Simulation summary

- HoGa2 (P6/mmm): DFT-r2SCAN ρ 8.26 g/cm³, energy relative to competing phases -69 meV atom⁻¹, Fermi-level density of states 0.35 per eV per atom
- ordered Sn₀.₅Ge₀.₅O₂ (Cmmm, no. 65): DFT-HSE06 theoretical VBM–CBM gap 3.05 eV
- (001)-oriented Zn₂Si₂As₃P surface (C2, no. 5): DFT-r2SCAN surface energy per unit area 0.88 J m-2
- (110)-oriented ordered Mg₀.₂₅Cd₀.₇₅Te surface (P4̄3m, no. 215), against: water: HSE06, as a correction to r2SCAN+rVV10 HSE06 ionization potential 5.93 eV, electron affinity (EA) from the HSE06 hybrid functional 3.94 eV
- double perovskite Gd₂MgIrO₆: DFT-r2SCAN ρ 8.91 g/cm³, energy relative to competing phases 13 meV atom⁻¹, energy of cohesion 6.13 eV atom⁻¹
- Ba₃Ta₄O₁₂ (Im3̄m, no. 229): r2SCAN+rVV10 elastic shear modulus 123 GPa, E-modulus 307 GPa
- (201̄)-oriented NiFe₂Se₄ surface (C2/m, no. 12): DFT-r2SCAN r2SCAN energy change on adsorption of H₂O without dissociation -0.32 eV
- 1T-Nb2CS2 (P-3m1), (0001) surface: r2SCAN+rVV10 work function 5.79 eV
- thortveitite-type indium disilicate, Mn in an interstitial position (Mnᵢ): the study of a defect (r2SCAN, against HSE06's band edges) mid-gap defect formation energy in the most favourable chemical-potential limit 0.15 eV, formation energy of the interstitial with the Fermi level at midgap, referenced to the pure element -0.61 eV
- 2H-silicon carbide (P6₃mc, no. 186): HSE06 with spin-orbit coupling HSE06 band gap including spin-orbit coupling 3.16 eV, spin splitting at the top of the valence band with the HSE06 hybrid functional 0.000 meV, HSE06 k-linear spin-splitting coefficient at the VBM 0.00 eV Å, Rashba contribution to the spin texture at the valence band edge (HSE06) 0.00 %, conduction-band-edge spin splitting calculated with HSE06 0.000 meV, valley splitting at the valence band maximum (HSE06) 0.000 meV [expt.: band gap 3.2 eV (2H)]
- (112̄1)-oriented SrMg₅ surface (P6/mmm, no. 191): DFT-r2SCAN surface energy per unit area 0.70 J m-2
- TiZn₃Ga₃ (R3̄m, no. 166): r2SCAN, Reuss's bound at 300 K bulk modulus in the Reuss approximation at T = 300 K from the r2SCAN meta-GGA 85.0 GPa
- MgSnO₃ (magnesium metastannate) (R32, no. 155): DFT-r2SCAN formation energy from the elements -2.30 eV atom⁻¹
- ScMn2Al5 (I4/mmm): DFT-PBEsol ρ 4.05 g/cm³, energy relative to competing phases 33 meV atom⁻¹, Fermi-level density of states 0.33 per eV per atom
- Pd₄H₃ (R3̄m, no. 166): r2SCAN+rVV10 formation energy from the elements -0.08 eV atom⁻¹
- TaSe2 (P-6m2), scheme: MBD-FI, parts: layers: HSE06+MBD-FI E_exf (HSE06+MBD-FI) 20.38 meV/Å²